Computed values

CoNi2Si6 (Immm), +3% biaxial strain in the (001) plane by DFT-PBEsol -> distance from silicon to the furthest atom in its first coordination sphere 2.371 Å, strain component in the direction normal to (001) -2.014 %